- PbSeS12 [Cm]: GGA-PBE net moment 0.00 μB/atom
- UGeN [Cmcm]: GGA-PBE net moment 0.38 μB/atom
- TlPaF6 [P42/m]: r²SCAN net moment 0.00 μB/atom
- K2NaAlP2 [Ibam]: DD-r²SCANH excess of the least direct gap over the band gap by DD-r2SCANH 0.29 eV